Relaxed structures from a DFT study of these cases:
- the Σ51 (117)[1-10] symmetric tilt grain boundary in fcc Cu; pulled along its normal at 0 K with the lateral lattice held, 48-site bicrystal 2.5 Å across at its narrowest with boundaries 12 Å apart
- a perfect crystal of fcc Cu; pulled normal to (117) at 0 K with the lateral lattice held and no shear, in its smallest cell

They can include metastable forms, forms that only their symmetry keeps from distorting, and reference structures, such as a clean host or a free molecule. Many lattices were held, and may come from another functional. Learned potentials proposed many of the starting structures, and made any amorphous part.

A periodic cell (48 Cu atoms), relaxed in r2SCAN with the lattice held, which leaves a tensile stress of 0.6 GPa along z:
48
Lattice="2.5334 0 0 1.2667 9.0461 0 0 0 24.6039" pbc="T T T"
Cu 1.899 8.297 0.66
Cu 1.9 4.391 0.982
Cu 0.626 1.884 1.124
Cu 3.164 6.644 2.105
Cu 1.895 0.216 2.581
Cu 1.894 2.733 3.042
Cu 1.897 5.104 3.528
Cu 1.896 7.643 4.058
Cu 0.629 1.11 4.562
Cu 0.628 3.548 5.062
Cu 3.161 6.029 5.522
Cu 3.162 8.574 6.056
Cu 1.896 1.97 6.613
Cu 1.896 4.415 7.044
Cu 1.895 6.966 7.473
Cu 0.628 0.403 8.141
Cu 0.627 2.822 8.667
Cu 3.161 5.394 8.93
Cu 3.16 7.776 9.488
Cu 1.895 1.208 10.311
Cu 1.892 3.992 10.489
Cu 3.156 5.973 11.353
Cu 1.894 8.247 11.524
Cu 0.626 2.678 12.033
Cu 1.893 0.751 12.966
Cu 1.893 4.656 13.278
Cu 3.165 7.169 13.427
Cu 0.626 2.409 14.405
Cu 1.896 8.835 14.885
Cu 1.897 6.317 15.343
Cu 1.895 3.947 15.83
Cu 1.896 1.409 16.359
Cu 3.162 7.941 16.862
Cu 3.164 5.503 17.363
Cu 0.63 3.021 17.824
Cu 0.629 0.477 18.356
Cu 1.897 7.082 18.912
Cu 1.896 4.636 19.345
Cu 1.898 2.083 19.774
Cu 3.164 8.649 20.443
Cu 3.164 6.23 20.964
Cu 0.631 3.657 21.23
Cu 0.632 1.275 21.79
Cu 1.897 7.842 22.614
Cu 1.9 5.062 22.784
Cu 0.636 3.082 23.655
Cu 1.898 0.805 23.826
Cu 3.166 6.366 24.338

A periodic cell (48 Cu atoms), relaxed in r2SCAN with the lattice held, which leaves a tensile stress of 6.0 GPa along z:
48
Lattice="2.5334 0 0 1.2667 9.0461 0 0 0 25.342" pbc="T T T"
Cu 1.896 8.331 0.675
Cu 1.899 4.399 1.044
Cu 0.626 1.921 1.147
Cu 3.162 6.66 2.16
Cu 1.894 0.228 2.65
Cu 1.894 2.733 3.137
Cu 1.894 5.126 3.651
Cu 1.894 7.644 4.173
Cu 0.628 1.098 4.692
Cu 0.628 3.547 5.21
Cu 3.16 6.033 5.7
Cu 3.16 8.552 6.232
Cu 1.895 1.948 6.793
Cu 1.896 4.406 7.249
Cu 1.893 6.947 7.717
Cu 0.627 0.373 8.38
Cu 0.628 2.792 8.885
Cu 3.161 5.358 9.206
Cu 3.159 7.753 9.788
Cu 1.894 1.195 10.625
Cu 1.893 3.912 10.765
Cu 3.157 5.902 11.7
Cu 1.893 8.201 11.866
Cu 0.625 2.682 12.424
Cu 1.892 0.716 13.346
Cu 1.89 4.647 13.716
Cu 3.162 7.125 13.818
Cu 0.625 2.387 14.83
Cu 1.893 8.819 15.321
Cu 1.894 6.313 15.808
Cu 1.893 3.921 16.322
Cu 1.894 1.402 16.843
Cu 3.16 7.949 17.363
Cu 3.16 5.5 17.881
Cu 0.628 3.014 18.371
Cu 0.627 0.495 18.904
Cu 1.894 7.099 19.465
Cu 1.893 4.641 19.92
Cu 1.895 2.1 20.388
Cu 3.162 8.674 21.051
Cu 3.161 6.255 21.556
Cu 0.627 3.689 21.877
Cu 0.629 1.295 22.459
Cu 1.894 7.852 23.296
Cu 1.896 5.134 23.437
Cu 0.632 3.144 24.371
Cu 1.895 0.845 24.537
Cu 3.163 6.365 25.096

A periodic cell (48 Cu atoms), relaxed in r2SCAN with the lattice held, which leaves a tensile stress of 10.4 GPa along z:
48
Lattice="2.5334 0 0 1.2667 9.0461 0 0 0 26.0801" pbc="T T T"
Cu 1.898 8.35 0.684
Cu 1.904 4.403 1.121
Cu 0.625 1.947 1.171
Cu 3.166 6.664 2.21
Cu 1.896 0.229 2.715
Cu 1.893 2.728 3.23
Cu 1.897 5.14 3.773
Cu 1.897 7.643 4.285
Cu 0.629 1.088 4.819
Cu 0.629 3.543 5.356
Cu 3.163 6.034 5.873
Cu 3.162 8.535 6.405
Cu 1.898 1.933 6.975
Cu 1.898 4.402 7.453
Cu 1.895 6.934 7.954
Cu 0.634 0.35 8.609
Cu 0.63 2.774 9.106
Cu 3.162 5.335 9.477
Cu 3.167 7.743 10.083
Cu 1.899 1.187 10.935
Cu 1.894 3.855 11.039
Cu 3.158 5.847 12.053
Cu 1.9 8.172 12.206
Cu 0.628 2.708 12.805
Cu 1.897 0.704 13.726
Cu 1.893 4.654 14.157
Cu 3.169 7.11 14.21
Cu 0.632 2.392 15.25
Cu 1.899 8.827 15.756
Cu 1.9 6.327 16.268
Cu 1.899 3.916 16.813
Cu 1.899 1.413 17.326
Cu 3.165 7.967 17.859
Cu 3.164 5.513 18.395
Cu 0.633 3.022 18.914
Cu 0.633 0.521 19.444
Cu 1.896 7.123 20.015
Cu 1.896 4.655 20.493
Cu 1.899 2.122 20.994
Cu 3.163 8.708 21.649
Cu 3.162 6.284 22.146
Cu 0.631 3.722 22.517
Cu 0.629 1.314 23.124
Cu 1.893 7.87 23.978
Cu 1.898 5.203 24.077
Cu 0.636 3.213 25.095
Cu 1.895 0.887 25.247
Cu 3.165 6.344 25.846

A periodic cell (48 Cu atoms), relaxed in r2SCAN with the lattice held, which leaves a tensile stress of 14.2 GPa along z:
48
Lattice="2.5334 0 0 1.2667 9.0461 0 0 0 26.8182" pbc="T T T"
Cu 1.903 8.362 0.701
Cu 0.627 1.957 1.199
Cu 1.904 4.401 1.199
Cu 3.172 6.662 2.265
Cu 1.898 0.222 2.787
Cu 1.894 2.718 3.323
Cu 1.902 5.148 3.897
Cu 1.899 7.639 4.402
Cu 0.631 1.079 4.949
Cu 0.631 3.538 5.504
Cu 3.164 6.031 6.044
Cu 3.165 8.523 6.577
Cu 1.899 1.923 7.165
Cu 1.898 4.398 7.659
Cu 1.897 6.923 8.185
Cu 0.634 0.332 8.833
Cu 0.631 2.762 9.342
Cu 3.161 5.315 9.745
Cu 3.168 7.739 10.373
Cu 1.901 1.174 11.244
Cu 1.894 3.814 11.328
Cu 3.158 5.803 12.411
Cu 1.9 8.15 12.544
Cu 0.631 2.729 13.184
Cu 1.897 0.693 14.117
Cu 1.895 4.656 14.591
Cu 3.174 7.099 14.607
Cu 0.627 2.397 15.673
Cu 1.901 8.833 16.199
Cu 1.907 6.337 16.729
Cu 1.896 3.909 17.306
Cu 1.9 1.419 17.811
Cu 3.169 7.978 18.358
Cu 3.167 5.52 18.912
Cu 0.634 3.027 19.453
Cu 0.635 0.537 19.985
Cu 1.901 7.136 20.573
Cu 1.899 4.661 21.068
Cu 1.903 2.137 21.595
Cu 3.168 8.728 22.241
Cu 3.166 6.298 22.749
Cu 0.637 3.744 23.153
Cu 0.633 1.32 23.781
Cu 1.903 5.248 24.731
Cu 1.897 7.886 24.659
Cu 0.64 3.265 25.827
Cu 1.9 0.915 25.954
Cu 3.168 6.316 26.597

A periodic cell (48 Cu atoms), relaxed in r2SCAN with the lattice held, which leaves a tensile stress of 17.1 GPa along z:
48
Lattice="2.5334 0 0 1.2667 9.0461 0 0 0 27.5563" pbc="T T T"
Cu 1.908 8.339 0.678
Cu 0.626 1.929 1.24
Cu 1.907 4.374 1.337
Cu 3.185 6.639 2.319
Cu 1.903 0.176 2.842
Cu 1.89 2.669 3.425
Cu 1.919 5.121 4.01
Cu 1.907 7.604 4.515
Cu 0.631 1.036 5.073
Cu 0.641 3.501 5.648
Cu 3.176 5.996 6.205
Cu 3.169 8.48 6.739
Cu 1.905 1.887 7.343
Cu 1.909 4.366 7.85
Cu 1.905 6.885 8.406
Cu 0.638 0.293 9.031
Cu 0.642 2.728 9.564
Cu 3.17 5.276 9.986
Cu 3.172 7.729 10.638
Cu 1.921 1.128 11.582
Cu 1.903 3.755 11.587
Cu 3.164 5.66 12.881
Cu 1.908 8.081 12.878
Cu 0.641 2.852 13.588
Cu 1.901 0.72 14.457
Cu 3.183 7.128 15.019
Cu 1.903 4.685 15.116
Cu 0.625 2.419 16.099
Cu 1.908 8.882 16.62
Cu 1.917 6.39 17.203
Cu 1.891 3.938 17.789
Cu 1.903 1.454 18.293
Cu 3.177 8.021 18.851
Cu 3.167 5.556 19.426
Cu 0.634 3.061 19.983
Cu 0.639 0.576 20.517
Cu 1.901 7.169 21.121
Cu 1.9 4.69 21.628
Cu 1.903 2.169 22.183
Cu 3.166 8.761 22.808
Cu 3.168 6.327 23.341
Cu 0.639 3.779 23.762
Cu 0.633 1.324 24.413
Cu 1.906 5.3 25.363
Cu 1.891 7.927 25.358
Cu 1.9 0.977 26.654
Cu 0.645 3.403 26.666
Cu 3.168 6.209 27.363

A periodic cell (48 Cu atoms), relaxed in r2SCAN with the lattice held, which leaves a tensile stress of 17.4 GPa along z:
48
Lattice="2.5334 0 0 1.2667 9.0461 0 0 0 28.2944" pbc="T T T"
Cu 1.908 8.494 0.797
Cu 0.617 2.074 1.314
Cu 1.903 4.538 1.473
Cu 3.184 6.77 2.386
Cu 1.898 0.311 2.936
Cu 1.876 2.795 3.525
Cu 1.923 5.254 4.099
Cu 1.904 7.731 4.61
Cu 0.618 1.162 5.175
Cu 0.637 3.637 5.745
Cu 3.18 6.124 6.316
Cu 3.157 8.583 6.831
Cu 1.896 2.023 7.428
Cu 1.912 4.518 7.96
Cu 1.903 6.981 8.602
Cu 0.623 0.393 9.019
Cu 0.639 2.89 9.599
Cu 3.171 5.334 10.193
Cu 3.162 7.938 10.817
Cu 1.906 3.676 11.821
Cu 1.929 0.978 12.462
Cu 1.912 7.841 13.244
Cu 3.165 5.388 13.448
Cu 0.651 2.772 13.958
Cu 1.898 0.563 14.955
Cu 3.189 6.984 15.471
Cu 1.905 4.518 15.634
Cu 0.623 2.288 16.541
Cu 1.908 8.748 17.095
Cu 1.93 6.264 17.684
Cu 1.884 3.804 18.254
Cu 1.903 1.327 18.77
Cu 3.188 7.896 19.332
Cu 3.17 5.42 19.904
Cu 0.627 2.934 20.474
Cu 0.649 0.474 20.991
Cu 1.91 7.035 21.586
Cu 1.895 4.54 22.12
Cu 1.904 2.076 22.758
Cu 3.184 8.663 23.182
Cu 3.167 6.169 23.756
Cu 0.636 3.721 24.354
Cu 0.645 1.123 24.972
Cu 1.901 5.386 25.97
Cu 1.878 8.071 26.594
Cu 1.895 1.21 27.387
Cu 0.643 3.664 27.579
Cu 3.156 6.286 28.103

A periodic cell (48 Cu atoms), relaxed in r2SCAN with the lattice held, which leaves a tensile stress of 18.0 GPa along z:
48
Lattice="2.5334 0 0 1.2667 9.0461 0 0 0 28.6635" pbc="T T T"
Cu 1.904 8.514 0.847
Cu 0.621 2.097 1.36
Cu 1.898 4.569 1.529
Cu 3.178 6.791 2.429
Cu 1.897 0.332 2.991
Cu 1.883 2.818 3.584
Cu 1.918 5.281 4.156
Cu 1.901 7.756 4.675
Cu 0.622 1.187 5.242
Cu 0.636 3.664 5.813
Cu 3.177 6.149 6.389
Cu 3.159 8.608 6.904
Cu 1.899 2.051 7.506
Cu 1.911 4.545 8.038
Cu 1.901 7.005 8.698
Cu 0.627 0.418 9.096
Cu 0.641 2.921 9.688
Cu 3.169 5.347 10.282
Cu 3.164 7.973 10.927
Cu 1.907 3.691 11.969
Cu 1.923 0.933 12.692
Cu 1.912 7.806 13.444
Cu 3.168 5.35 13.682
Cu 0.651 2.753 14.142
Cu 1.9 0.541 15.18
Cu 3.184 6.959 15.695
Cu 1.906 4.485 15.862
Cu 0.626 2.264 16.762
Cu 1.908 8.723 17.325
Cu 1.922 6.239 17.919
Cu 1.888 3.775 18.49
Cu 1.902 1.3 19.008
Cu 3.183 7.869 19.576
Cu 3.168 5.393 20.147
Cu 0.629 2.908 20.723
Cu 0.645 0.449 21.238
Cu 1.904 7.007 21.84
Cu 1.895 4.512 22.372
Cu 1.903 2.052 23.031
Cu 3.175 8.64 23.43
Cu 3.164 6.136 24.02
Cu 0.636 3.711 24.615
Cu 0.639 1.086 25.261
Cu 1.898 5.365 26.301
Cu 1.885 8.122 27.022
Cu 1.894 1.25 27.775
Cu 0.636 3.705 28.011
Cu 3.155 6.303 28.473

A periodic cell (48 Cu atoms), relaxed in r2SCAN with the lattice held, which leaves a tensile stress of 18.2 GPa along z:
48
Lattice="2.5334 0 0 1.2667 9.0461 0 0 0 28.848" pbc="T T T"
Cu 1.906 8.527 0.874
Cu 0.619 2.116 1.391
Cu 1.901 4.595 1.557
Cu 3.18 6.806 2.453
Cu 1.898 0.347 3.021
Cu 1.879 2.833 3.613
Cu 1.919 5.297 4.187
Cu 1.903 7.772 4.708
Cu 0.618 1.204 5.276
Cu 0.634 3.68 5.849
Cu 3.178 6.165 6.425
Cu 3.156 8.623 6.941
Cu 1.894 2.068 7.544
Cu 1.91 4.562 8.077
Cu 1.899 7.019 8.744
Cu 0.622 0.433 9.132
Cu 0.635 2.938 9.731
Cu 3.168 5.357 10.328
Cu 3.16 7.99 10.967
Cu 1.903 3.709 12.044
Cu 1.918 0.892 12.807
Cu 1.91 7.78 13.564
Cu 3.166 5.328 13.803
Cu 0.646 2.737 14.229
Cu 1.9 0.528 15.296
Cu 3.185 6.941 15.812
Cu 1.905 4.463 15.979
Cu 0.626 2.249 16.874
Cu 1.908 8.709 17.444
Cu 1.925 6.222 18.038
Cu 1.888 3.758 18.609
Cu 1.905 1.283 19.129
Cu 3.185 7.852 19.698
Cu 3.17 5.374 20.27
Cu 0.627 2.889 20.848
Cu 0.649 0.431 21.363
Cu 1.91 6.986 21.967
Cu 1.896 4.491 22.5
Cu 1.902 2.033 23.166
Cu 3.185 8.619 23.556
Cu 3.166 6.114 24.153
Cu 0.636 3.696 24.749
Cu 0.644 1.062 25.385
Cu 1.9 5.34 26.469
Cu 1.885 8.169 27.234
Cu 1.893 1.279 27.991
Cu 0.64 3.728 28.23
Cu 3.157 6.319 28.653

A periodic cell (48 Cu atoms), relaxed in PBEsol with the lattice held, which leaves a tensile stress of 0.6 GPa along z:
48
Lattice="2.5238 0 0 1.2619 9.0118 0 0 0 24.5105" pbc="T T T"
Cu 1.896 8.263 0.651
Cu 1.901 4.37 0.973
Cu 0.627 1.871 1.114
Cu 3.154 6.617 2.089
Cu 1.891 0.21 2.566
Cu 1.889 2.718 3.023
Cu 1.89 5.08 3.505
Cu 1.89 7.609 4.037
Cu 0.628 1.101 4.538
Cu 0.627 3.531 5.034
Cu 3.15 6.001 5.492
Cu 3.152 8.536 6.025
Cu 1.889 1.957 6.579
Cu 1.888 4.394 7.008
Cu 1.889 6.935 7.436
Cu 0.627 0.396 8.102
Cu 0.625 2.807 8.624
Cu 3.15 5.369 8.887
Cu 3.15 7.74 9.444
Cu 1.889 1.197 10.263
Cu 1.886 3.973 10.439
Cu 3.145 5.945 11.301
Cu 1.89 8.211 11.473
Cu 0.625 2.663 11.978
Cu 1.89 0.745 12.908
Cu 1.886 4.636 13.223
Cu 3.158 7.137 13.369
Cu 0.633 2.395 14.342
Cu 1.894 8.798 14.822
Cu 1.896 6.29 15.278
Cu 1.898 3.928 15.761
Cu 1.896 1.4 16.289
Cu 3.157 7.908 16.793
Cu 3.16 5.478 17.29
Cu 0.637 3.007 17.747
Cu 0.634 0.473 18.28
Cu 1.898 7.052 18.833
Cu 1.898 4.615 19.263
Cu 1.898 2.074 19.692
Cu 3.158 8.613 20.358
Cu 3.161 6.202 20.877
Cu 0.637 3.64 21.142
Cu 0.636 1.269 21.7
Cu 1.897 7.809 22.52
Cu 1.902 5.039 22.691
Cu 0.644 3.067 23.558
Cu 1.897 0.8 23.728
Cu 3.163 6.34 24.238

A periodic cell (48 Cu atoms), relaxed in PBEsol with the lattice held, which leaves a tensile stress of 6.2 GPa along z:
48
Lattice="2.5238 0 0 1.2619 9.0118 0 0 0 25.2459" pbc="T T T"
Cu 1.888 8.297 0.666
Cu 1.889 4.382 1.039
Cu 0.623 1.914 1.135
Cu 3.149 6.635 2.145
Cu 1.886 0.227 2.633
Cu 1.884 2.724 3.117
Cu 1.886 5.106 3.629
Cu 1.885 7.617 4.15
Cu 0.623 1.095 4.667
Cu 0.623 3.535 5.182
Cu 3.146 6.012 5.669
Cu 3.146 8.52 6.202
Cu 1.885 1.942 6.76
Cu 1.886 4.392 7.213
Cu 1.884 6.922 7.681
Cu 0.622 0.372 8.341
Cu 0.623 2.784 8.842
Cu 3.147 5.339 9.163
Cu 3.145 7.723 9.745
Cu 1.885 1.192 10.579
Cu 1.883 3.9 10.715
Cu 3.142 5.881 11.646
Cu 1.884 8.172 11.815
Cu 0.622 2.678 12.37
Cu 1.883 0.718 13.288
Cu 1.881 4.633 13.662
Cu 3.149 7.102 13.758
Cu 0.622 2.379 14.768
Cu 1.885 8.788 15.256
Cu 1.887 6.292 15.74
Cu 1.885 3.909 16.251
Cu 1.886 1.398 16.773
Cu 3.148 7.92 17.29
Cu 3.147 5.48 17.805
Cu 0.625 3.003 18.292
Cu 0.624 0.495 18.825
Cu 1.886 7.073 19.383
Cu 1.886 4.623 19.835
Cu 1.887 2.092 20.304
Cu 3.148 8.643 20.965
Cu 3.148 6.231 21.465
Cu 0.624 3.676 21.787
Cu 0.625 1.292 22.369
Cu 1.886 7.823 23.202
Cu 1.888 5.115 23.338
Cu 0.627 3.134 24.27
Cu 1.887 0.843 24.438
Cu 3.149 6.339 24.993

A periodic cell (48 Cu atoms), relaxed in PBEsol with the lattice held, which leaves a tensile stress of 10.8 GPa along z:
48
Lattice="2.5238 0 0 1.2619 9.0118 0 0 0 25.9812" pbc="T T T"
Cu 1.887 8.308 0.675
Cu 1.891 4.375 1.113
Cu 0.621 1.929 1.159
Cu 3.148 6.633 2.198
Cu 1.885 0.218 2.699
Cu 1.883 2.708 3.209
Cu 1.884 5.11 3.75
Cu 1.884 7.605 4.264
Cu 0.622 1.074 4.794
Cu 0.623 3.521 5.329
Cu 3.144 6.002 5.842
Cu 3.145 8.494 6.375
Cu 1.887 1.917 6.942
Cu 1.886 4.377 7.417
Cu 1.883 6.899 7.917
Cu 0.624 0.34 8.572
Cu 0.625 2.756 9.065
Cu 3.147 5.307 9.433
Cu 3.148 7.704 10.04
Cu 1.888 1.174 10.89
Cu 1.884 3.834 10.989
Cu 3.143 5.817 11.999
Cu 1.887 8.134 12.155
Cu 0.622 2.697 12.752
Cu 1.885 0.699 13.667
Cu 1.88 4.631 14.105
Cu 3.151 7.078 14.15
Cu 0.623 2.376 15.187
Cu 1.887 8.789 15.691
Cu 1.889 6.3 16.201
Cu 1.886 3.898 16.74
Cu 1.886 1.404 17.255
Cu 3.15 7.933 17.786
Cu 3.15 5.486 18.32
Cu 0.627 3.006 18.834
Cu 0.626 0.514 19.365
Cu 1.887 7.091 19.934
Cu 1.887 4.631 20.409
Cu 1.887 2.108 20.907
Cu 3.147 8.668 21.563
Cu 3.149 6.253 22.057
Cu 0.625 3.7 22.425
Cu 0.623 1.304 23.031
Cu 1.885 7.832 23.882
Cu 1.889 5.175 23.979
Cu 0.63 3.191 24.989
Cu 1.885 0.874 25.145
Cu 3.151 6.309 25.744

A periodic cell (48 Cu atoms), relaxed in PBEsol with the lattice held, which leaves a tensile stress of 14.7 GPa along z:
48
Lattice="2.5238 0 0 1.2619 9.0118 0 0 0 26.7165" pbc="T T T"
Cu 1.888 8.31 0.686
Cu 0.616 1.931 1.186
Cu 1.891 4.364 1.187
Cu 3.154 6.619 2.249
Cu 1.884 0.2 2.767
Cu 1.876 2.686 3.3
Cu 1.89 5.105 3.869
Cu 1.886 7.588 4.378
Cu 0.619 1.054 4.922
Cu 0.623 3.504 5.474
Cu 3.147 5.988 6.011
Cu 3.144 8.469 6.543
Cu 1.885 1.895 7.129
Cu 1.885 4.363 7.62
Cu 1.883 6.879 8.145
Cu 0.625 0.312 8.794
Cu 0.623 2.735 9.296
Cu 3.144 5.28 9.697
Cu 3.148 7.692 10.328
Cu 1.888 1.157 11.198
Cu 1.881 3.785 11.269
Cu 3.139 5.767 12.353
Cu 1.886 8.107 12.49
Cu 0.621 2.729 13.13
Cu 1.882 0.692 14.046
Cu 1.88 4.638 14.544
Cu 3.155 7.07 14.543
Cu 0.617 2.383 15.607
Cu 1.886 8.802 16.126
Cu 1.894 6.316 16.658
Cu 1.882 3.897 17.227
Cu 1.885 1.415 17.736
Cu 3.15 7.948 18.28
Cu 3.148 5.499 18.833
Cu 0.624 3.015 19.369
Cu 0.626 0.533 19.901
Cu 1.885 7.107 20.487
Cu 1.886 4.64 20.978
Cu 1.888 2.124 21.503
Cu 3.145 8.691 22.151
Cu 3.149 6.268 22.653
Cu 0.627 3.722 23.055
Cu 0.621 1.31 23.686
Cu 1.89 5.218 24.626
Cu 1.882 7.847 24.56
Cu 0.632 3.24 25.715
Cu 1.884 0.898 25.849
Cu 3.15 6.271 26.488

A periodic cell (48 Cu atoms), relaxed in PBEsol with the lattice held, which leaves a tensile stress of 17.8 GPa along z:
48
Lattice="2.5238 0 0 1.2619 9.0118 0 0 0 27.4518" pbc="T T T"
Cu 1.896 8.293 0.683
Cu 0.617 1.915 1.222
Cu 1.894 4.339 1.295
Cu 3.164 6.596 2.303
Cu 1.888 0.163 2.829
Cu 1.873 2.647 3.398
Cu 1.901 5.084 3.985
Cu 1.891 7.56 4.492
Cu 0.618 1.02 5.049
Cu 0.628 3.474 5.621
Cu 3.153 5.96 6.173
Cu 3.145 8.437 6.708
Cu 1.889 1.867 7.314
Cu 1.888 4.339 7.818
Cu 1.885 6.85 8.366
Cu 0.63 0.279 9.003
Cu 0.624 2.709 9.527
Cu 3.144 5.251 9.947
Cu 3.153 7.682 10.605
Cu 1.894 1.126 11.519
Cu 1.881 3.741 11.542
Cu 3.138 5.682 12.763
Cu 1.889 8.069 12.825
Cu 0.624 2.81 13.518
Cu 1.883 0.71 14.41
Cu 3.163 7.09 14.946
Cu 1.884 4.665 15.015
Cu 0.614 2.409 16.029
Cu 1.891 8.84 16.556
Cu 1.91 6.357 17.123
Cu 1.875 3.92 17.71
Cu 1.888 1.444 18.217
Cu 3.163 7.983 18.774
Cu 3.15 5.53 19.346
Cu 0.626 3.044 19.898
Cu 0.634 0.567 20.433
Cu 1.889 7.137 21.039
Cu 1.891 4.665 21.543
Cu 1.894 2.155 22.091
Cu 3.148 8.726 22.728
Cu 3.155 6.296 23.252
Cu 0.635 3.753 23.672
Cu 0.625 1.322 24.331
Cu 1.884 7.879 25.25
Cu 1.897 5.265 25.268
Cu 0.639 3.323 26.488
Cu 1.889 0.937 26.553
Cu 3.154 6.188 27.246

A periodic cell (48 Cu atoms), relaxed in PBEsol with the lattice held, which leaves a tensile stress of 18.5 GPa along z:
48
Lattice="2.5238 0 0 1.2619 9.0118 0 0 0 28.1871" pbc="T T T"
Cu 1.894 8.421 0.763
Cu 0.614 2.028 1.296
Cu 1.89 4.477 1.447
Cu 3.166 6.706 2.367
Cu 1.885 0.268 2.914
Cu 1.87 2.747 3.505
Cu 1.907 5.198 4.079
Cu 1.889 7.665 4.594
Cu 0.615 1.123 5.154
Cu 0.63 3.588 5.728
Cu 3.158 6.065 6.299
Cu 3.143 8.522 6.818
Cu 1.886 1.983 7.413
Cu 1.896 4.466 7.952
Cu 1.889 6.926 8.57
Cu 0.619 0.366 9.022
Cu 0.63 2.844 9.592
Cu 3.151 5.305 10.186
Cu 3.147 7.866 10.79
Cu 1.891 3.648 11.774
Cu 1.913 1.008 12.327
Cu 1.895 7.843 13.176
Cu 3.147 5.406 13.319
Cu 0.639 2.768 13.888
Cu 1.884 0.577 14.85
Cu 3.166 6.969 15.383
Cu 1.89 4.525 15.528
Cu 0.613 2.293 16.453
Cu 1.893 8.729 17.001
Cu 1.91 6.251 17.592
Cu 1.872 3.801 18.166
Cu 1.888 1.333 18.68
Cu 3.165 7.876 19.241
Cu 3.149 5.409 19.816
Cu 0.62 2.932 20.385
Cu 0.637 0.476 20.904
Cu 1.893 7.014 21.499
Cu 1.882 4.531 22.038
Cu 1.89 2.071 22.657
Cu 3.162 8.631 23.106
Cu 3.147 6.153 23.682
Cu 0.628 3.693 24.269
Cu 0.633 1.126 24.878
Cu 1.888 5.346 25.868
Cu 1.87 7.994 26.429
Cu 1.885 1.157 27.272
Cu 0.633 3.6 27.432
Cu 3.141 6.23 27.987

A periodic cell (48 Cu atoms), relaxed in PBEsol with the lattice held, which leaves a tensile stress of 19.3 GPa along z:
48
Lattice="2.5238 0 0 1.2619 9.0118 0 0 0 28.9224" pbc="T T T"
Cu 1.886 8.471 0.863
Cu 0.61 2.085 1.39
Cu 1.887 4.551 1.555
Cu 3.155 6.757 2.449
Cu 1.88 0.32 3.016
Cu 1.863 2.8 3.613
Cu 1.897 5.255 4.185
Cu 1.883 7.722 4.708
Cu 0.607 1.179 5.274
Cu 0.621 3.648 5.849
Cu 3.154 6.123 6.425
Cu 3.134 8.574 6.943
Cu 1.879 2.045 7.547
Cu 1.893 4.529 8.085
Cu 1.884 6.977 8.741
Cu 0.611 0.42 9.137
Cu 0.629 2.917 9.743
Cu 3.147 5.332 10.338
Cu 3.139 7.954 10.965
Cu 1.89 3.692 12.069
Cu 1.9 0.889 12.83
Cu 1.894 7.751 13.614
Cu 3.146 5.307 13.834
Cu 0.636 2.723 14.262
Cu 1.888 0.528 15.325
Cu 3.165 6.912 15.851
Cu 1.89 4.448 16.016
Cu 0.62 2.241 16.911
Cu 1.894 8.678 17.477
Cu 1.91 6.198 18.074
Cu 1.877 3.744 18.647
Cu 1.891 1.276 19.169
Cu 3.167 7.82 19.736
Cu 3.152 5.351 20.311
Cu 0.621 2.876 20.886
Cu 0.639 0.423 21.405
Cu 1.897 6.953 22.008
Cu 1.881 4.469 22.546
Cu 1.891 2.021 23.202
Cu 3.166 8.578 23.599
Cu 3.146 6.082 24.203
Cu 0.628 3.666 24.8
Cu 0.638 1.045 25.427
Cu 1.886 5.305 26.53
Cu 1.874 8.108 27.29
Cu 1.88 1.245 28.075
Cu 0.628 3.69 28.296
Cu 3.139 6.274 28.723

A periodic cell (48 Cu atoms), relaxed in RPBE with the lattice held, which leaves a tensile stress of 0.4 GPa along z:
48
Lattice="2.6022 0 0 1.3011 9.2917 0 0 0 25.2717" pbc="T T T"
Cu 1.952 8.517 0.679
Cu 1.95 4.506 0.998
Cu 0.648 1.92 1.154
Cu 3.254 6.816 2.158
Cu 1.95 0.214 2.653
Cu 1.95 2.795 3.124
Cu 1.952 5.236 3.624
Cu 1.95 7.84 4.164
Cu 0.651 1.13 4.686
Cu 0.649 3.637 5.193
Cu 3.251 6.186 5.671
Cu 3.252 8.796 6.216
Cu 1.95 2.015 6.785
Cu 1.951 4.528 7.227
Cu 1.95 7.148 7.676
Cu 0.648 0.407 8.356
Cu 0.649 2.894 8.89
Cu 3.251 5.532 9.165
Cu 3.249 7.981 9.741
Cu 1.952 1.236 10.586
Cu 1.949 4.091 10.763
Cu 3.247 6.127 11.654
Cu 1.949 8.459 11.835
Cu 0.649 2.747 12.359
Cu 1.947 0.767 13.312
Cu 1.949 4.782 13.639
Cu 3.253 7.356 13.79
Cu 0.644 2.463 14.796
Cu 1.949 9.067 15.287
Cu 1.951 6.487 15.762
Cu 1.946 4.045 16.26
Cu 1.948 1.44 16.801
Cu 3.251 8.153 17.322
Cu 3.25 5.644 17.829
Cu 0.648 3.095 18.306
Cu 0.648 0.486 18.853
Cu 1.95 7.266 19.422
Cu 1.948 4.753 19.864
Cu 1.95 2.135 20.311
Cu 3.251 8.875 20.992
Cu 3.249 6.388 21.529
Cu 0.648 3.751 21.803
Cu 0.65 1.3 22.376
Cu 1.948 8.049 23.218
Cu 1.951 5.187 23.404
Cu 0.652 3.152 24.29
Cu 1.951 0.819 24.468
Cu 3.251 6.543 24.989
